Computed values

## amorphous HfO2 with 6.7 OH per nm², reaction O-H* + HfCpCl3 → O-HfCl3* + CpH (HfCpCl3 = trichloro(cyclopentadienyl)hafnium) at a full inhibitor layer of acetic acid (bound by AcOH + OH* → C2H3O2* + H2O; 6.7 per nm²), less one molecule per cell,, 1.19 nm² cell
optB88-vdW//r2SCAN+rVV10 results
remark: not checked against measurements; a lower path may exist; a surface atom is drawn up, over an unknown barrier; an unconfirmed saddle; one patch of a glass that a learned potential made; the top may be a constrained point on the way into the layer
E_TS − E(separated reactants): 0.52 eV
activation barrier relative to the adsorbed state: 1.74 eV
transition-state destabilization by the inhibitor (positive if raised), inhibited minus uninhibited surface at their respective best sites: 1.69 eV

## bare Cu(110) slab, reaction Hf(NMe2)4 → Hf(NMe2)3* + NMe2* (Hf(NMe2)4 = tetrakis(dimethylamido)hafnium) at a full inhibitor layer of aniline (bound by aniline → C6H6N* + ½ H2; 3.7 per nm²), supercell area of 1.08 nm²
r2SCAN+rVV10 results
remark: an unconfirmed saddle
Bader charge of the reacting Cu atom at the transition state: 0.24 e
Bader charge of the reacting Hf atom at the transition state: 2.37 e
Bader charge of the reacting N atom at the transition state: -1.13 e

## bare W(110) slab, reaction C6H13F3NSi* → C3H4F3* + C3H9NSi* at a full inhibitor layer of (dimethylamino)dimethyl(3,3,3-trifluoropropyl)silane (bound by SiMe2(C2H4CF3)(NMe2) → SiC6H13NF3* + CH3*; 1.3 per nm²), supercell area of 1.48 nm²
transition-state theory on optB88-vdW//r2SCAN+rVV10 results
remark: r2SCAN+rVV10 missed its lab check on layers' densities and losses; with estimated vibrations
Arrhenius parameter E_a for the forward rate constant at 250 °C: 0.69 eV
log10(k_f/s⁻¹) at 250 °C: 6.6
log₁₀ of the forward reaction rate per surface site (s⁻¹) at 250 °C, back reaction ignored: 6.6

## amorphous SiO2 with 4.1 OH/nm², reaction [C4H12NSi]* + Mo(MeCp)(CO)2(NO) → [C4H12NSi]Mo(MeCp)(CO)(NO)* + CO (Mo(MeCp)(CO)2(NO) = dicarbonyl(methylcyclopentadienyl)(nitrosyl)molybdenum) at a full inhibitor layer of bis(dimethylamino)dimethylsilane (bound by SiMe2(NMe2)2 + H* → SiC4H12N* + C2H7N; 2.1 per nm²), less one molecule per cell,, 1.45 nm² supercell, gas pressure 10 Pa
transition-state theory on ωB97M-V//r2SCAN+rVV10 results
remark: not checked against measurements; an unconfirmed saddle; one patch of a glass that a learned potential made; the reference layer relaxed to a lower form; the slab has a lower form; with estimated vibrations
lg(r_net / s⁻¹) per site, competing pathways excluded, T = 150 °C: -18.1
lg(r_net / s⁻¹) per site, competing pathways excluded, T = 250 °C: -15.0
lg(r_net / s⁻¹) per site, competing pathways excluded, T = 350 °C: -12.9

## clean TiN(100), reaction RuCpEt(CO)2 → Ru(C5H5)Et(CO)* + CO* (RuCpEt(CO)2 = dicarbonyl(cyclopentadienyl)(ethyl)ruthenium) at a full inhibitor layer of aniline (bound by aniline → C6H6N* + ½ H2; 4.5 per nm²), less one molecule per cell,, 1.78 nm² supercell, gas pressure 10 Pa
transition-state theory on r2SCAN+rVV10 results
remark: not checked against measurements; from a constrained structure, not a true saddle; with estimated vibrations
log10 of the frequency factor for reaction of the adsorbed molecule in s⁻¹ at 250 °C: 13.1
log10[k(250 °C)/s⁻¹] for the adsorbed precursor state reacting: -8.8

## bare Ru(0001), bis(ethylcyclopentadienyl)ruthenium adsorbed on a full inhibitor layer of FC6H4NH2 (bound by FC6H4NH2 → C6H5NF* + ½ H2; 2.5 per nm²), 1.57 nm² cell
transition-state theory on optB88-vdW//r2SCAN+rVV10 results
remark: not checked against measurements; with estimated vibrations
Arrhenius activation energy for molecular desorption (250 °C): 0.89 eV
log10(k_des/s⁻¹) for molecular desorption at 150 °C: 7.6
log10(k_des/s⁻¹) for molecular desorption at 250 °C: 9.6
log10(k_des/s⁻¹) for molecular desorption at 350 °C: 11.0